Relaxed structures from a DFT study of C on O's site next to a vacancy of O in HfO2 (Pca21); at a 3-fold site of O and a 4-fold site of O

They can include metastable forms, forms that only their symmetry keeps from distorting, and reference structures, such as a clean host or a free molecule. Many lattices were held, and may come from another functional. Learned potentials proposed many of the starting structures, and made any amorphous part.

A supercell with the defect (1 C, 32 Hf and 62 O atoms, charge +3, net moment 1 μB), relaxed in r2SCAN:
95
Lattice="10.4922 0 0 0 5.0301 10.1176 5.2461 -10.0602 0" pbc="T T T"
Hf 10.655 -8.89 0.007
Hf 5.422 -8.845 0.033
Hf 5.422 -3.861 0.006
Hf 2.772 -1.182 0.037
Hf 8.008 -1.155 0.004
O 11.881 -5.255 1.231
O 3.994 -4.822 1.243
O 9.243 0.232 1.241
O 6.634 -5.222 1.26
O 9.271 -4.816 1.267
O 6.636 -0.194 1.285
O 4.026 0.204 1.278
O 1.41 -0.162 1.406
O 11.216 -2.882 1.708
O 5.979 -7.86 1.821
O 11.199 -7.886 1.83
O 8.607 -7.152 1.793
O 13.823 -7.185 1.821
O 5.948 -2.871 1.832
O 3.324 -2.168 1.83
O 8.575 -2.165 1.84
Hf 12.955 -3.894 2.407
Hf 10.301 -1.196 2.372
Hf 7.778 -8.788 2.492
Hf 5.065 -6.178 2.506
Hf 10.342 -6.162 2.519
Hf 7.693 -3.877 2.529
Hf 5.062 -1.177 2.534
Hf 7.696 1.184 2.529
O 6.48 -5.251 3.808
O 11.737 -5.083 3.797
O 3.815 -4.772 3.779
O 9.084 -4.838 3.835
O 6.453 -0.177 3.812
O 9.217 0.12 3.809
O 3.77 0.169 3.803
C 11.594 -1.955 4.167
O 12.421 -7.877 4.345
O 9.756 -7.204 4.309
O 15.038 -7.128 4.328
O 7.241 -2.846 4.346
O 4.497 -2.22 4.347
O 10.209 -2.209 4.293
O 1.848 1.994 4.345
Hf 13.305 -6.17 5.045
Hf 8.006 -6.269 5.068
Hf 5.449 -3.877 5.071
Hf 7.985 -1.113 5.09
Hf 5.412 1.2 5.064
Hf 10.603 -4.034 5.199
Hf 2.9 -1.172 5.168
Hf 10.54 1.322 5.24
O 11.861 -0.142 6.214
O 11.89 -5.263 6.333
O 14.511 -4.821 6.317
O 6.657 -0.196 6.325
O 4.055 0.177 6.34
O 6.645 -5.245 6.355
O 9.232 -4.943 6.363
O 9.23 0.161 6.356
O 8.626 -2.248 6.753
O 3.321 2.801 6.844
O 8.625 2.832 6.809
O 5.963 -2.865 6.868
O 11.196 -2.91 6.893
O 3.327 -2.175 6.916
O 5.947 2.152 6.874
O 0.687 2.188 6.955
Hf 15.554 -6.147 7.638
Hf 7.693 -3.866 7.616
Hf 12.938 -3.88 7.621
Hf 5.106 -1.18 7.625
Hf 10.317 -1.208 7.587
Hf 2.46 1.141 7.597
Hf 7.694 1.196 7.603
Hf 5.049 3.796 7.658
O 11.725 -0.226 8.801
O 3.855 0.184 8.849
O 9.095 0.193 8.841
O 6.455 -5.215 8.927
O 11.7 -5.235 8.862
O 9.07 -4.857 8.875
O 14.325 -4.838 8.855
O 6.481 -0.185 8.852
O 12.412 -2.888 9.417
O 7.169 -2.842 9.396
O 4.552 -2.16 9.417
O 9.774 -2.174 9.374
O 1.933 2.147 9.397
O 7.149 2.181 9.393
O 4.516 2.858 9.437
O 9.766 2.878 9.424
Hf 13.282 -1.194 10.093
Hf 8.042 -1.138 10.098
Hf 10.658 1.163 10.059

A supercell with the defect (1 C, 32 Hf and 62 O atoms, charge +3, net moment 1 μB), relaxed in HSE06:
95
Lattice="10.4922 0 0 0 5.0301 10.1176 5.2461 -10.0602 0" pbc="T T T"
Hf 10.653 -8.886 0.015
Hf 5.42 -8.838 0.042
Hf 5.419 -3.857 0.017
Hf 2.767 -1.188 0.043
Hf 8.006 -1.158 0.011
O 11.892 -5.246 1.235
O 9.254 0.221 1.241
O 6.643 -5.211 1.266
O 4.001 -4.831 1.251
O 9.281 -4.827 1.271
O 6.647 -0.184 1.291
O 4.034 0.194 1.281
O 1.417 -0.153 1.412
O 11.229 -2.87 1.688
O 11.209 -7.875 1.817
O 5.992 -7.847 1.804
O 8.617 -7.164 1.78
O 13.834 -7.199 1.807
O 5.957 -2.859 1.821
O 3.334 -2.179 1.816
O 8.589 -2.178 1.826
Hf 12.956 -3.893 2.413
Hf 10.306 -1.201 2.373
Hf 7.781 -8.785 2.497
Hf 5.066 -6.183 2.514
Hf 10.341 -6.165 2.524
Hf 7.693 -3.871 2.537
Hf 5.059 -1.179 2.541
Hf 7.695 1.187 2.536
O 6.468 -5.24 3.814
O 11.725 -5.076 3.798
O 3.804 -4.787 3.782
O 9.073 -4.847 3.841
O 6.438 -0.165 3.819
O 9.2 0.095 3.811
O 3.758 0.161 3.805
C 11.608 -1.959 4.155
O 12.409 -7.866 4.332
O 9.743 -7.215 4.295
O 15.025 -7.146 4.313
O 7.234 -2.831 4.332
O 4.488 -2.229 4.336
O 10.244 -2.234 4.267
O 1.835 2.003 4.332
Hf 8.004 -6.27 5.076
Hf 13.307 -6.176 5.05
Hf 5.447 -3.872 5.079
Hf 7.97 -1.108 5.103
Hf 5.409 1.209 5.074
Hf 10.604 -4.038 5.212
Hf 2.9 -1.176 5.172
Hf 10.538 1.328 5.257
O 11.873 -0.127 6.212
O 11.904 -5.25 6.335
O 14.524 -4.832 6.319
O 6.664 -0.18 6.334
O 4.066 0.166 6.344
O 6.657 -5.23 6.36
O 9.245 -4.956 6.368
O 9.238 0.152 6.36
O 8.636 -2.261 6.733
O 3.331 2.787 6.83
O 8.639 2.814 6.791
O 5.973 -2.85 6.855
O 11.203 -2.902 6.883
O 3.336 -2.186 6.906
O 0.699 2.205 6.94
O 5.956 2.166 6.865
Hf 15.553 -6.147 7.647
Hf 7.693 -3.859 7.623
Hf 12.936 -3.875 7.627
Hf 5.102 -1.183 7.634
Hf 10.313 -1.216 7.594
Hf 2.46 1.143 7.603
Hf 7.694 1.202 7.613
Hf 5.047 3.791 7.67
O 11.71 -0.216 8.801
O 9.081 0.181 8.847
O 6.44 -5.203 8.933
O 11.686 -5.225 8.867
O 9.054 -4.87 8.878
O 14.308 -4.852 8.855
O 6.467 -0.174 8.859
O 3.84 0.172 8.854
O 12.4 -2.877 9.405
O 7.157 -2.829 9.38
O 4.539 -2.172 9.405
O 9.76 -2.188 9.358
O 1.92 2.158 9.38
O 7.135 2.194 9.382
O 4.502 2.845 9.426
O 9.752 2.864 9.406
Hf 13.279 -1.2 10.1
Hf 8.038 -1.141 10.106
Hf 10.655 1.166 10.064

A supercell with the defect (1 C, 32 Hf and 62 O atoms, charge +3, net moment 1 μB), relaxed in PBEsol:
95
Lattice="10.4922 0 0 0 5.0301 10.1176 5.2461 -10.0602 0" pbc="T T T"
Hf 10.656 -8.891 0.003
Hf 5.424 -8.846 0.029
Hf 5.424 -3.863 0.002
Hf 2.772 -1.181 0.034
Hf 8.009 -1.153 0.002
O 11.88 -5.253 1.237
O 3.994 -4.819 1.247
O 9.24 0.238 1.243
O 6.633 -5.225 1.263
O 9.27 -4.815 1.272
O 6.634 -0.195 1.289
O 4.025 0.206 1.281
O 1.41 -0.162 1.398
O 11.217 -2.881 1.714
O 5.98 -7.863 1.821
O 11.2 -7.885 1.826
O 8.608 -7.151 1.791
O 13.823 -7.182 1.821
O 5.95 -2.873 1.827
O 3.324 -2.163 1.829
O 8.575 -2.164 1.835
Hf 12.955 -3.891 2.411
Hf 10.3 -1.189 2.366
Hf 7.776 -8.79 2.49
Hf 5.064 -6.176 2.503
Hf 10.342 -6.16 2.519
Hf 7.691 -3.877 2.526
Hf 5.061 -1.175 2.53
Hf 7.692 1.185 2.528
O 6.482 -5.254 3.81
O 11.741 -5.084 3.803
O 3.82 -4.774 3.783
O 9.085 -4.834 3.84
O 6.451 -0.178 3.815
O 9.213 0.112 3.813
O 3.776 0.173 3.808
C 11.586 -1.943 4.174
O 12.42 -7.88 4.344
O 9.759 -7.198 4.309
O 15.038 -7.132 4.324
O 7.239 -2.847 4.343
O 4.498 -2.222 4.34
O 10.221 -2.209 4.289
O 1.853 1.992 4.347
Hf 13.307 -6.172 5.042
Hf 8.007 -6.27 5.065
Hf 5.452 -3.879 5.067
Hf 7.979 -1.11 5.09
Hf 5.409 1.198 5.061
Hf 10.605 -4.041 5.205
Hf 2.899 -1.176 5.16
Hf 10.544 1.315 5.234
O 11.857 -0.15 6.224
O 11.889 -5.268 6.339
O 14.511 -4.82 6.32
O 6.652 -0.195 6.329
O 4.051 0.178 6.344
O 6.645 -5.245 6.357
O 9.23 -4.945 6.369
O 9.227 0.161 6.359
O 8.629 -2.249 6.746
O 3.319 2.802 6.844
O 8.625 2.834 6.808
O 5.964 -2.866 6.865
O 11.194 -2.913 6.892
O 3.329 -2.177 6.912
O 5.944 2.148 6.872
O 0.686 2.184 6.952
Hf 15.553 -6.146 7.634
Hf 7.692 -3.865 7.613
Hf 12.937 -3.881 7.618
Hf 5.102 -1.18 7.622
Hf 10.316 -1.206 7.585
Hf 2.457 1.136 7.593
Hf 7.693 1.196 7.599
Hf 5.048 3.793 7.659
O 11.725 -0.227 8.808
O 9.097 0.196 8.845
O 6.456 -5.215 8.926
O 11.702 -5.236 8.866
O 9.071 -4.855 8.879
O 14.327 -4.836 8.859
O 6.483 -0.187 8.855
O 3.854 0.185 8.853
O 12.412 -2.888 9.414
O 7.169 -2.843 9.392
O 4.55 -2.157 9.415
O 9.772 -2.173 9.371
O 1.932 2.146 9.395
O 7.149 2.181 9.389
O 4.515 2.859 9.437
O 9.767 2.881 9.424
Hf 13.282 -1.192 10.093
Hf 8.044 -1.137 10.096
Hf 10.661 1.164 10.06

A supercell with the defect (1 C, 32 Hf and 62 O atoms, charge +3, net moment 1 μB), relaxed in RPBE:
95
Lattice="10.4922 0 0 0 5.0301 10.1176 5.2461 -10.0602 0" pbc="T T T"
Hf 5.424 -8.85 0.022
Hf 2.776 -1.178 0.026
O 11.868 -5.265 1.228
O 3.982 -4.805 1.237
O 9.229 0.25 1.239
O 6.62 -5.241 1.252
O 9.257 -4.8 1.258
O 6.623 -0.207 1.278
O 4.015 0.218 1.27
O 1.404 -0.174 1.395
O 11.194 -2.9 1.735
O 13.805 -7.161 1.847
O 8.59 -7.133 1.814
O 5.933 -2.892 1.848
O 5.956 -7.885 1.853
O 11.185 -7.901 1.851
O 3.303 -2.144 1.854
O 8.554 -2.141 1.865
Hf 12.951 -3.887 2.41
Hf 10.301 -1.188 2.367
Hf 7.773 -8.793 2.484
Hf 5.063 -6.172 2.499
Hf 10.342 -6.158 2.513
Hf 7.692 -3.879 2.518
Hf 5.064 -1.175 2.52
Hf 7.696 1.183 2.521
O 6.498 -5.267 3.8
O 11.757 -5.096 3.798
O 3.828 -4.753 3.779
O 9.101 -4.821 3.824
O 6.47 -0.196 3.801
O 9.244 0.145 3.8
O 3.784 0.177 3.797
C 11.577 -1.949 4.17
O 9.782 -7.182 4.331
O 10.187 -2.177 4.325
O 15.062 -7.105 4.359
O 7.254 -2.867 4.367
O 4.509 -2.212 4.356
O 1.877 1.972 4.363
O 7.199 2.157 4.37
Hf 13.306 -6.171 5.042
Hf 8.01 -6.267 5.057
Hf 5.453 -3.883 5.062
Hf 2.892 -1.181 5.148
Hf 7.993 -1.115 5.073
Hf 5.412 1.19 5.051
Hf 10.612 -4.031 5.185
Hf 10.553 1.301 5.202
O 11.842 -0.169 6.206
O 6.634 -5.262 6.348
O 11.875 -5.278 6.331
O 14.498 -4.803 6.313
O 6.641 -0.216 6.313
O 4.034 0.192 6.329
O 9.215 0.18 6.342
O 9.219 -4.923 6.352
O 8.613 -2.226 6.773
O 5.947 -2.886 6.889
O 11.189 -2.921 6.899
O 3.311 -2.161 6.922
O 5.925 2.129 6.89
O 3.302 2.825 6.865
O 8.593 2.869 6.852
O 11.153 2.156 6.967
Hf 15.556 -6.151 7.626
Hf 7.693 -3.867 7.608
Hf 12.942 -3.885 7.614
Hf 5.102 -1.177 7.61
Hf 10.318 -1.199 7.573
Hf 2.455 1.137 7.581
Hf 7.692 1.194 7.589
Hf 5.049 3.801 7.645
O 6.498 -0.202 8.841
O 11.744 -0.242 8.796
O 3.87 0.202 8.84
O 9.113 0.209 8.83
O 6.473 -5.23 8.918
O 11.718 -5.249 8.855
O 9.089 -4.84 8.866
O 14.348 -4.818 8.855
O 7.189 -2.863 9.421
O 12.432 -2.904 9.437
O 9.794 -2.154 9.39
O 4.57 -2.138 9.435
O 1.951 2.13 9.413
O 7.171 2.158 9.415
O 4.537 2.88 9.457
O 9.789 2.902 9.455
Hf 10.658 -3.861 10.114
Hf 13.284 -1.187 10.086
Hf 8.048 -1.134 10.087
Hf 5.424 1.164 10.109
Hf 10.663 1.162 10.051
Hf 8.012 3.877 10.114
